Relaxed structures from a DFT study of the etch step (*Ge)(*GeF)2GeF + MeOH(g) → (*Ge)(*GeF)2Ge(OCH3) + HF(g) (MeOH replacing F) on Ge(110), with one F on each top Ge atom

They can include metastable forms and reference structures, such as a clean host or a free molecule. Learned potentials proposed many of the starting structures, and made any amorphous part.

A slab (F12Ge60H12), relaxed in r2SCAN+rVV10 with the first 24 atoms held:
84
Lattice="11.9997 0 0 0 11.3135 0 0 0 27.5" pbc="T T F"
H 2 0.518 6
H 6 0.518 6
H 10 0.518 6
H 0 3.724 6
H 4 3.724 6
H 8 3.724 6
H 2 6.175 6
H 6 6.175 6
H 10 6.175 6
H 0 9.381 6
H 4 9.381 6
H 8 9.381 6
Ge 2 1.414 7.253
Ge 6 1.414 7.253
Ge 10 1.414 7.253
Ge 0 2.828 7.253
Ge 4 2.828 7.253
Ge 8 2.828 7.253
Ge 2 7.071 7.253
Ge 6 7.071 7.253
Ge 10 7.071 7.253
Ge 0 8.485 7.253
Ge 4 8.485 7.253
Ge 8 8.485 7.253
Ge 0 4.244 9.232
Ge 4 4.244 9.233
Ge 8 4.244 9.233
Ge 2 5.655 9.232
Ge 6 5.655 9.232
Ge 9.999 5.656 9.232
Ge 0 9.9 9.233
Ge 3.999 9.901 9.233
Ge 7.999 9.9 9.233
Ge 2 11.312 9.232
Ge 5.999 11.312 9.232
Ge 9.999 11.312 9.232
Ge 1.999 1.414 11.223
Ge 5.999 1.414 11.222
Ge 9.999 1.414 11.224
Ge -0.001 2.828 11.223
Ge 4 2.828 11.224
Ge 7.999 2.828 11.225
Ge 2 7.07 11.224
Ge 5.999 7.071 11.223
Ge 9.999 7.071 11.224
Ge 0 8.484 11.225
Ge 3.999 8.485 11.224
Ge 7.999 8.485 11.224
Ge 1.999 0.002 13.22
Ge 5.999 0.003 13.22
Ge 9.999 0.001 13.221
Ge -0.001 4.239 13.221
Ge 4 4.24 13.222
Ge 7.999 4.24 13.223
Ge 1.999 5.657 13.221
Ge 6 5.659 13.221
Ge 10 5.658 13.22
Ge -0.001 9.897 13.222
Ge 3.999 9.898 13.222
Ge 7.998 9.897 13.222
Ge 1.999 1.431 15.212
Ge 5.999 1.432 15.213
Ge 10 1.431 15.214
Ge 0 2.809 15.213
Ge 3.999 2.809 15.215
Ge 8 2.808 15.216
Ge 1.999 7.089 15.213
Ge 6 7.088 15.215
Ge 9.999 7.089 15.212
Ge -0.001 8.466 15.215
Ge 3.999 8.465 15.214
Ge 7.999 8.466 15.215
F 1.997 0.358 16.574
F 5.999 0.357 16.574
F 10.003 0.361 16.579
F 0.001 3.88 16.577
F 3.997 3.878 16.58
F 7.999 3.876 16.582
F 2.002 6.02 16.578
F 6.001 6.013 16.576
F 9.998 6.018 16.576
F 3.996 9.532 16.58
F 8.003 9.535 16.58
F 11.996 9.534 16.58

A slab (CF12Ge60H16O), relaxed in r2SCAN+rVV10 with the first 24 atoms held:
90
Lattice="11.9997 0 0 0 11.3135 0 0 0 27.5" pbc="T T F"
H 2 0.518 6
H 6 0.518 6
H 10 0.518 6
H 0 3.724 6
H 4 3.724 6
H 8 3.724 6
H 2 6.175 6
H 6 6.175 6
H 10 6.175 6
H 0 9.381 6
H 4 9.381 6
H 8 9.381 6
Ge 2 1.414 7.253
Ge 6 1.414 7.253
Ge 10 1.414 7.253
Ge 0 2.828 7.253
Ge 4 2.828 7.253
Ge 8 2.828 7.253
Ge 2 7.071 7.253
Ge 6 7.071 7.253
Ge 10 7.071 7.253
Ge 0 8.485 7.253
Ge 4 8.485 7.253
Ge 8 8.485 7.253
Ge 0 4.246 9.235
Ge 4 4.249 9.226
Ge 8.001 4.248 9.225
Ge 2.002 5.659 9.235
Ge 6.001 5.659 9.234
Ge 9.999 5.66 9.235
Ge 0.001 9.9 9.229
Ge 4.001 9.898 9.237
Ge 8 9.897 9.238
Ge 2.002 11.31 9.231
Ge 6.001 11.309 9.228
Ge 9.999 11.31 9.232
Ge 2.007 1.413 11.222
Ge 6 1.401 11.221
Ge 9.995 1.413 11.223
Ge 0.001 2.819 11.22
Ge 4.009 2.823 11.203
Ge 7.991 2.822 11.201
Ge 2.009 7.074 11.229
Ge 5.999 7.08 11.224
Ge 9.995 7.078 11.228
Ge 0.003 8.479 11.214
Ge 4.005 8.501 11.245
Ge 7.995 8.5 11.249
Ge 0.001 4.232 13.214
Ge 4.005 4.232 13.197
Ge 7.991 4.244 13.184
Ge 2.001 5.647 13.22
Ge 10.001 5.647 13.213
Ge 5.996 5.663 13.217
Ge 0.006 9.901 13.196
Ge 4.045 9.928 13.243
Ge 7.959 9.93 13.246
Ge 2.013 11.304 13.213
Ge 9.996 11.296 13.212
Ge 6.001 0.108 13.293
Ge 1.997 1.423 15.199
Ge 10.003 1.429 15.184
Ge 0.002 2.802 15.207
Ge 3.978 2.819 15.197
Ge 8.028 2.828 15.171
Ge 1.996 7.093 15.201
Ge 6.002 7.077 15.224
Ge 10.005 7.091 15.192
Ge -0.001 8.474 15.178
Ge 4.001 8.462 15.224
Ge 8.003 8.462 15.224
Ge 6.007 1.503 15.395
F 6.043 0.046 16.354
F 8.122 3.949 16.512
F 3.933 3.973 16.512
F 11.979 9.557 16.537
F 2.023 0.375 16.584
F 9.925 0.418 16.599
F 11.996 3.848 16.593
F 6.015 5.977 16.58
F 1.962 6.066 16.601
F 10.046 6.071 16.598
F 3.947 9.452 16.649
F 8.069 9.43 16.665
O 5.931 2.345 17.563
H 5.856 3.308 17.611
H 6.916 0.801 18.453
H 7.827 2.339 18.45
C 6.847 1.877 18.577
H 6.443 2.113 19.561

A slab (CF12Ge60H16O), relaxed in r2SCAN+rVV10 with the first 24 atoms held:
90
Lattice="11.9997 0 0 0 11.3135 0 0 0 27.5" pbc="T T F"
H 2 0.518 6
H 6 0.518 6
H 10 0.518 6
H 0 3.724 6
H 4 3.724 6
H 8 3.724 6
H 2 6.175 6
H 6 6.175 6
H 10 6.175 6
H 0 9.381 6
H 4 9.381 6
H 8 9.381 6
Ge 2 1.414 7.253
Ge 6 1.414 7.253
Ge 10 1.414 7.253
Ge 0 2.828 7.253
Ge 4 2.828 7.253
Ge 8 2.828 7.253
Ge 2 7.071 7.253
Ge 6 7.071 7.253
Ge 10 7.071 7.253
Ge 0 8.485 7.253
Ge 4 8.485 7.253
Ge 8 8.485 7.253
Ge 0 4.247 9.234
Ge 3.999 4.249 9.227
Ge 8.001 4.249 9.227
Ge 2.002 5.659 9.235
Ge 6 5.659 9.234
Ge 9.998 5.66 9.235
Ge 0 9.898 9.232
Ge 4 9.896 9.238
Ge 8 9.896 9.239
Ge 2.001 11.309 9.232
Ge 6 11.307 9.225
Ge 9.999 11.309 9.232
Ge 2.005 1.414 11.22
Ge 6 1.409 11.206
Ge 9.996 1.415 11.221
Ge 0.001 2.821 11.219
Ge 4.006 2.826 11.208
Ge 7.993 2.826 11.208
Ge 2.008 7.069 11.233
Ge 5.999 7.075 11.227
Ge 9.993 7.071 11.231
Ge 0.001 8.475 11.217
Ge 4.004 8.495 11.246
Ge 7.995 8.495 11.247
Ge -0.001 4.228 13.217
Ge 4.007 4.223 13.212
Ge 7.989 4.23 13.209
Ge 2.002 5.639 13.223
Ge 9.997 5.639 13.219
Ge 5.996 5.657 13.222
Ge 0.003 9.898 13.2
Ge 4.035 9.93 13.238
Ge 7.967 9.931 13.239
Ge 2.006 11.306 13.212
Ge 9.998 11.303 13.21
Ge 6.001 0.093 13.254
Ge 1.998 1.419 15.201
Ge 10.004 1.42 15.194
Ge 0.002 2.798 15.211
Ge 3.987 2.805 15.216
Ge 8.017 2.805 15.205
Ge 1.997 7.091 15.198
Ge 6 7.097 15.213
Ge 10.002 7.088 15.193
Ge 3.995 8.471 15.219
Ge 8.006 8.469 15.218
Ge 11.998 8.468 15.182
Ge 6.003 1.462 15.342
F 6.018 11.302 16.298
F 3.892 3.946 16.529
F 8.121 3.921 16.538
F 11.991 9.541 16.549
F 2.018 0.367 16.584
F 9.952 0.382 16.589
F 0.002 3.856 16.587
F 6.009 6.023 16.588
F 1.971 6.076 16.607
F 10.028 6.071 16.6
F 3.931 9.446 16.654
F 8.073 9.43 16.662
O 5.923 2.085 17.651
H 5.932 4.098 17.987
H 6.03 1.245 18.11
C 6.068 3.192 18.565
H 7.063 3.186 19.008
H 5.298 3.131 19.335

A slab (CF12Ge60H16O), relaxed in r2SCAN+rVV10 with the first 24 atoms held:
90
Lattice="11.9997 0 0 0 11.3135 0 0 0 27.5" pbc="T T F"
H 2 0.518 6
H 6 0.518 6
H 10 0.518 6
H 0 3.724 6
H 4 3.724 6
H 8 3.724 6
H 2 6.175 6
H 6 6.175 6
H 10 6.175 6
H 0 9.381 6
H 4 9.381 6
H 8 9.381 6
Ge 2 1.414 7.253
Ge 6 1.414 7.253
Ge 10 1.414 7.253
Ge 0 2.828 7.253
Ge 4 2.828 7.253
Ge 8 2.828 7.253
Ge 2 7.071 7.253
Ge 6 7.071 7.253
Ge 10 7.071 7.253
Ge 0 8.485 7.253
Ge 4 8.485 7.253
Ge 8 8.485 7.253
Ge -0.001 4.247 9.234
Ge 3.998 4.248 9.228
Ge 8 4.248 9.228
Ge 2.001 5.659 9.235
Ge 5.999 5.658 9.234
Ge 9.998 5.659 9.235
Ge -0.001 9.898 9.232
Ge 4 9.896 9.239
Ge 7.999 9.896 9.238
Ge 2 11.309 9.232
Ge 5.999 11.307 9.225
Ge 9.998 11.309 9.232
Ge 2.003 1.415 11.22
Ge 5.999 1.41 11.207
Ge 9.994 1.415 11.22
Ge 4.005 2.826 11.208
Ge 7.993 2.827 11.211
Ge 11.998 2.821 11.219
Ge 2.006 7.07 11.232
Ge 5.999 7.074 11.227
Ge 9.991 7.069 11.233
Ge -0.001 8.474 11.219
Ge 4.004 8.495 11.247
Ge 7.995 8.495 11.246
Ge 4.007 4.227 13.21
Ge 7.989 4.225 13.216
Ge 11.996 4.227 13.218
Ge 2 5.638 13.221
Ge 9.994 5.639 13.223
Ge 5.998 5.657 13.221
Ge 0 9.898 13.201
Ge 4.032 9.931 13.239
Ge 7.966 9.93 13.238
Ge 2.003 11.305 13.21
Ge 9.996 11.305 13.209
Ge 5.999 0.091 13.255
Ge 1.996 1.422 15.196
Ge 10.002 1.417 15.198
Ge 3.982 2.809 15.211
Ge 8.014 2.802 15.219
Ge 11.997 2.798 15.211
Ge 1.995 7.087 15.196
Ge 5.997 7.097 15.21
Ge 10.001 7.09 15.198
Ge -0.001 8.468 15.183
Ge 3.991 8.469 15.218
Ge 8.003 8.47 15.218
Ge 5.995 1.461 15.343
F 5.984 11.307 16.305
F 3.876 3.934 16.537
F 8.12 3.927 16.544
F 2.031 0.376 16.585
F 9.97 0.362 16.58
F 11.996 3.857 16.587
F 6 6.022 16.584
F 1.972 6.072 16.604
F 10.03 6.075 16.607
F 0.002 9.535 16.554
F 3.922 9.434 16.66
F 8.061 9.441 16.657
O 5.988 2.1 17.655
H 6.049 4.115 17.966
H 5.949 1.266 18.134
C 5.97 3.216 18.567
H 5.032 3.229 19.121
H 6.823 3.155 19.243

A slab (CF12Ge60H16O), relaxed in r2SCAN+rVV10 with the first 24 atoms held:
90
Lattice="11.9997 0 0 0 11.3135 0 0 0 27.5" pbc="T T F"
H 2 0.518 6
H 6 0.518 6
H 10 0.518 6
H 0 3.724 6
H 4 3.724 6
H 8 3.724 6
H 2 6.175 6
H 6 6.175 6
H 10 6.175 6
H 0 9.381 6
H 4 9.381 6
H 8 9.381 6
Ge 2 1.414 7.253
Ge 6 1.414 7.253
Ge 10 1.414 7.253
Ge 0 2.828 7.253
Ge 4 2.828 7.253
Ge 8 2.828 7.253
Ge 2 7.071 7.253
Ge 6 7.071 7.253
Ge 10 7.071 7.253
Ge 0 8.485 7.253
Ge 4 8.485 7.253
Ge 8 8.485 7.253
Ge 0 4.247 9.234
Ge 3.999 4.249 9.227
Ge 8.001 4.249 9.228
Ge 2.002 5.659 9.235
Ge 6 5.659 9.235
Ge 9.998 5.66 9.235
Ge 0 9.898 9.232
Ge 4 9.895 9.239
Ge 7.999 9.895 9.239
Ge 2.001 11.309 9.232
Ge 6 11.306 9.225
Ge 9.998 11.309 9.232
Ge 2.005 1.414 11.221
Ge 6 1.409 11.205
Ge 9.996 1.414 11.221
Ge 0 2.821 11.219
Ge 4.007 2.826 11.208
Ge 7.993 2.825 11.208
Ge 2.007 7.069 11.233
Ge 5.999 7.074 11.231
Ge 9.993 7.071 11.232
Ge 0.001 8.475 11.218
Ge 4.004 8.495 11.247
Ge 7.995 8.494 11.248
Ge 6 0.088 13.25
Ge 0.001 4.228 13.218
Ge 4.009 4.221 13.213
Ge 7.99 4.228 13.21
Ge 2.005 5.637 13.222
Ge 9.997 5.638 13.219
Ge 5.998 5.656 13.227
Ge 0.001 9.897 13.203
Ge 4.032 9.929 13.239
Ge 7.968 9.93 13.241
Ge 2.005 11.306 13.212
Ge 9.997 11.304 13.211
Ge 1.997 1.42 15.202
Ge 10.005 1.421 15.197
Ge 0.001 2.799 15.212
Ge 3.989 2.801 15.215
Ge 8.013 2.802 15.206
Ge 1.998 7.088 15.197
Ge 6 7.098 15.216
Ge 10.002 7.086 15.194
Ge -0.001 8.465 15.184
Ge 3.994 8.471 15.221
Ge 8.007 8.47 15.221
Ge 6.002 1.455 15.332
F 6.019 11.298 16.293
F 3.896 3.946 16.524
F 8.108 3.92 16.538
F 2.022 0.366 16.584
F 9.961 0.379 16.588
F -0.001 3.86 16.587
F 6.005 6.033 16.597
F 1.972 6.072 16.605
F 10.023 6.065 16.598
F 11.993 9.535 16.553
F 3.93 9.441 16.66
F 8.078 9.43 16.666
O 5.924 2.092 17.651
H 5.915 4.107 17.969
H 6.035 1.258 18.117
C 6.062 3.207 18.555
H 7.059 3.217 18.995
H 5.295 3.147 19.328

A slab (CF11Ge60H15O), relaxed in r2SCAN+rVV10 with the first 24 atoms held:
88
Lattice="11.9997 0 0 0 11.3135 0 0 0 27.5" pbc="T T F"
H 2 0.518 6
H 6 0.518 6
H 10 0.518 6
H 0 3.724 6
H 4 3.724 6
H 8 3.724 6
H 2 6.175 6
H 6 6.175 6
H 10 6.175 6
H 0 9.381 6
H 4 9.381 6
H 8 9.381 6
Ge 2 1.414 7.253
Ge 6 1.414 7.253
Ge 10 1.414 7.253
Ge 0 2.828 7.253
Ge 4 2.828 7.253
Ge 8 2.828 7.253
Ge 2 7.071 7.253
Ge 6 7.071 7.253
Ge 10 7.071 7.253
Ge 0 8.485 7.253
Ge 4 8.485 7.253
Ge 8 8.485 7.253
Ge 0 4.243 9.234
Ge 3.999 4.246 9.233
Ge 8.001 4.247 9.233
Ge 1.999 5.656 9.231
Ge 6 5.659 9.236
Ge 10 5.656 9.231
Ge -0.001 9.9 9.234
Ge 3.998 9.896 9.239
Ge 8.001 9.895 9.241
Ge 2.001 11.311 9.233
Ge 5.999 11.305 9.218
Ge 9.997 11.311 9.233
Ge 2.002 1.412 11.226
Ge 6 1.421 11.185
Ge 9.996 1.412 11.225
Ge -0.001 2.821 11.223
Ge 4 2.831 11.225
Ge 7.999 2.833 11.226
Ge 1.998 7.066 11.224
Ge 5.999 7.076 11.229
Ge 10 7.066 11.225
Ge -0.001 8.482 11.224
Ge 3.994 8.486 11.242
Ge 8.003 8.486 11.245
Ge 1.995 0.001 13.227
Ge 5.999 0.012 13.16
Ge 10.002 0.002 13.226
Ge 4.007 4.24 13.23
Ge 7.992 4.239 13.233
Ge 11.998 4.222 13.227
Ge 1.996 5.641 13.212
Ge 10.002 5.642 13.214
Ge 6 5.668 13.227
Ge 4.004 9.91 13.241
Ge 7.995 9.909 13.247
Ge 11.998 9.892 13.223
Ge 2.009 1.44 15.214
Ge 5.993 1.36 15.175
Ge 9.983 1.437 15.216
Ge 4.024 2.791 15.209
Ge 7.964 2.789 15.213
Ge 11.995 2.797 15.229
Ge 2.003 7.074 15.194
Ge 5.999 7.098 15.226
Ge 9.996 7.076 15.197
Ge 0 8.451 15.208
Ge 3.992 8.465 15.233
Ge 8.006 8.465 15.243
O 6.012 0.005 16.309
F 2.065 0.381 16.594
F 9.953 0.368 16.587
F 4.038 3.825 16.605
F 7.957 3.825 16.61
F -0.001 3.867 16.595
F 2.017 6.005 16.562
F 5.997 6.026 16.592
F 9.987 6.004 16.563
F 0.006 9.527 16.572
F 3.899 9.411 16.688
F 8.095 9.398 16.705
C 5.86 0.216 17.721
H 4.833 0.506 17.956
H 6.558 0.975 18.085
H 6.085 10.579 18.201

A slab (CF11Ge60H15O), relaxed in r2SCAN+rVV10 with the first 24 atoms held:
88
Lattice="11.9997 0 0 0 11.3135 0 0 0 27.5" pbc="T T F"
H 2 0.518 6
H 6 0.518 6
H 10 0.518 6
H 0 3.724 6
H 4 3.724 6
H 8 3.724 6
H 2 6.175 6
H 6 6.175 6
H 10 6.175 6
H 0 9.381 6
H 4 9.381 6
H 8 9.381 6
Ge 2 1.414 7.253
Ge 6 1.414 7.253
Ge 10 1.414 7.253
Ge 0 2.828 7.253
Ge 4 2.828 7.253
Ge 8 2.828 7.253
Ge 2 7.071 7.253
Ge 6 7.071 7.253
Ge 10 7.071 7.253
Ge 0 8.485 7.253
Ge 4 8.485 7.253
Ge 8 8.485 7.253
Ge 0 4.243 9.234
Ge 3.998 4.247 9.232
Ge 8.001 4.247 9.232
Ge 1.999 5.656 9.23
Ge 5.999 5.659 9.235
Ge 10 5.656 9.23
Ge 0 9.9 9.233
Ge 3.998 9.896 9.24
Ge 8.001 9.895 9.24
Ge 2.001 11.311 9.232
Ge 6 11.304 9.217
Ge 9.998 11.311 9.232
Ge 2.002 1.413 11.223
Ge 5.999 1.422 11.181
Ge 9.997 1.413 11.223
Ge -0.001 2.821 11.221
Ge 4 2.832 11.223
Ge 7.999 2.832 11.223
Ge 1.998 7.067 11.223
Ge 5.999 7.077 11.228
Ge 10 7.067 11.222
Ge -0.001 8.482 11.222
Ge 3.995 8.486 11.243
Ge 8.003 8.486 11.243
Ge 1.995 0.003 13.223
Ge 5.998 0.015 13.155
Ge 10.002 0.003 13.223
Ge -0.001 4.223 13.223
Ge 4.007 4.239 13.228
Ge 7.991 4.24 13.227
Ge 1.996 5.642 13.21
Ge 10.002 5.642 13.209
Ge 5.999 5.668 13.225
Ge -0.001 9.893 13.22
Ge 4.003 9.912 13.242
Ge 7.994 9.912 13.241
Ge 2.011 1.439 15.211
Ge 6 1.36 15.171
Ge 9.986 1.439 15.211
Ge -0.001 2.798 15.226
Ge 4.029 2.79 15.209
Ge 7.97 2.791 15.207
Ge 2.001 7.077 15.191
Ge 5.999 7.099 15.223
Ge 9.995 7.077 15.19
Ge 3.991 8.466 15.235
Ge 8.006 8.467 15.234
Ge 11.998 8.452 15.205
O 6 11.305 16.29
F 2.052 0.372 16.583
F 9.938 0.374 16.585
F 4.038 3.829 16.602
F 7.96 3.83 16.601
F 11.998 3.869 16.592
F 2.013 6.005 16.558
F 5.998 6.03 16.59
F 9.983 6.006 16.557
F 11.996 9.529 16.567
F 3.9 9.402 16.695
F 8.099 9.402 16.695
C 6.027 0.192 17.711
H 6.946 0.7 18.014
H 5.155 0.761 18.042
H 6.001 10.516 18.162

A slab (CF11Ge60H15O), relaxed in r2SCAN+rVV10 with the first 24 atoms held:
88
Lattice="11.9997 0 0 0 11.3135 0 0 0 27.5" pbc="T T F"
H 2 0.518 6
H 6 0.518 6
H 10 0.518 6
H 0 3.724 6
H 4 3.724 6
H 8 3.724 6
H 2 6.175 6
H 6 6.175 6
H 10 6.175 6
H 0 9.381 6
H 4 9.381 6
H 8 9.381 6
Ge 2 1.414 7.253
Ge 6 1.414 7.253
Ge 10 1.414 7.253
Ge 0 2.828 7.253
Ge 4 2.828 7.253
Ge 8 2.828 7.253
Ge 2 7.071 7.253
Ge 6 7.071 7.253
Ge 10 7.071 7.253
Ge 0 8.485 7.253
Ge 4 8.485 7.253
Ge 8 8.485 7.253
Ge 0 4.243 9.233
Ge 3.999 4.246 9.232
Ge 8.001 4.247 9.232
Ge 1.999 5.656 9.23
Ge 6 5.658 9.235
Ge 10 5.656 9.23
Ge 0 9.9 9.233
Ge 3.998 9.896 9.239
Ge 8.001 9.895 9.24
Ge 2.001 11.311 9.232
Ge 6 11.304 9.217
Ge 9.998 11.311 9.232
Ge 2.002 1.412 11.224
Ge 6 1.422 11.182
Ge 9.997 1.412 11.223
Ge 0 2.821 11.221
Ge 4.001 2.831 11.223
Ge 7.999 2.833 11.224
Ge 1.999 7.066 11.223
Ge 6 7.077 11.227
Ge 10 7.067 11.222
Ge 0 8.482 11.222
Ge 3.995 8.486 11.241
Ge 8.004 8.486 11.244
Ge 1.995 0.001 13.224
Ge 6 0.014 13.157
Ge 10.002 0.003 13.223
Ge 0 4.222 13.223
Ge 4.009 4.239 13.227
Ge 7.992 4.24 13.229
Ge 1.997 5.64 13.21
Ge 10.004 5.642 13.209
Ge 6 5.668 13.225
Ge 4.004 9.911 13.239
Ge 7.995 9.911 13.244
Ge 11.998 9.892 13.22
Ge 2.008 1.44 15.21
Ge 5.995 1.36 15.173
Ge 9.983 1.438 15.212
Ge 4.025 2.79 15.208
Ge 7.966 2.79 15.21
Ge 11.995 2.798 15.224
Ge 2.003 7.076 15.191
Ge 6 7.098 15.224
Ge 9.996 7.075 15.19
Ge 0 8.451 15.206
Ge 3.993 8.465 15.231
Ge 8.007 8.465 15.238
O 6.022 11.311 16.299
F 2.061 0.378 16.587
F 9.953 0.368 16.582
F 4.036 3.829 16.602
F 7.956 3.826 16.605
F 0 3.87 16.589
F 2.018 6.006 16.559
F 5.998 6.025 16.589
F 9.983 6.002 16.556
F 0.003 9.528 16.568
F 3.9 9.413 16.684
F 8.102 9.394 16.702
C 5.901 0.198 17.715
H 4.876 0.473 17.974
H 6.597 0.964 18.068
H 6.15 10.562 18.184

A slab (CF11Ge60H15O), relaxed in r2SCAN+rVV10 with the first 24 atoms held:
88
Lattice="11.9997 0 0 0 11.3135 0 0 0 27.5" pbc="T T F"
H 2 0.518 6
H 6 0.518 6
H 10 0.518 6
H 0 3.724 6
H 4 3.724 6
H 8 3.724 6
H 2 6.175 6
H 6 6.175 6
H 10 6.175 6
H 0 9.381 6
H 4 9.381 6
H 8 9.381 6
Ge 2 1.414 7.253
Ge 6 1.414 7.253
Ge 10 1.414 7.253
Ge 0 2.828 7.253
Ge 4 2.828 7.253
Ge 8 2.828 7.253
Ge 2 7.071 7.253
Ge 6 7.071 7.253
Ge 10 7.071 7.253
Ge 0 8.485 7.253
Ge 4 8.485 7.253
Ge 8 8.485 7.253
Ge 0 4.243 9.233
Ge 3.999 4.246 9.233
Ge 8.001 4.247 9.232
Ge 1.999 5.656 9.23
Ge 6 5.659 9.236
Ge 10 5.656 9.231
Ge 0 9.9 9.233
Ge 3.998 9.896 9.239
Ge 8.001 9.895 9.241
Ge 2.001 11.311 9.232
Ge 6 11.305 9.218
Ge 9.998 11.311 9.232
Ge 2.002 1.412 11.223
Ge 6.001 1.422 11.183
Ge 9.997 1.412 11.223
Ge 0 2.821 11.221
Ge 4.001 2.832 11.224
Ge 7.999 2.833 11.224
Ge 1.999 7.067 11.223
Ge 6 7.076 11.229
Ge 10 7.067 11.223
Ge 0 8.482 11.224
Ge 3.996 8.485 11.241
Ge 8.004 8.486 11.246
Ge 1.996 0.002 13.223
Ge 6 0.013 13.158
Ge 10.003 0.003 13.224
Ge 0 4.223 13.223
Ge 4.007 4.239 13.23
Ge 7.992 4.239 13.229
Ge 1.997 5.642 13.21
Ge 10.002 5.642 13.211
Ge 6 5.668 13.226
Ge -0.001 9.892 13.222
Ge 4.004 9.911 13.238
Ge 7.996 9.91 13.246
Ge 2.008 1.439 15.21
Ge 5.996 1.36 15.172
Ge 9.985 1.439 15.212
Ge 4.025 2.789 15.209
Ge 7.966 2.79 15.21
Ge 11.997 2.8 15.224
Ge 2.003 7.076 15.192
Ge 5.998 7.099 15.224
Ge 9.996 7.075 15.194
Ge 0 8.45 15.207
Ge 3.992 8.467 15.231
Ge 8.007 8.464 15.241
O 6.021 0.002 16.303
F 2.055 0.374 16.586
F 9.956 0.366 16.58
F 4.039 3.822 16.607
F 7.957 3.83 16.603
F 0.001 3.872 16.589
F 2.02 6.005 16.559
F 5.994 6.026 16.589
F 9.987 6.003 16.56
F 0.002 9.523 16.573
F 3.897 9.416 16.683
F 8.098 9.394 16.705
C 5.898 0.214 17.717
H 4.883 0.529 17.97
H 6.622 0.953 18.07
H 6.106 10.57 18.19
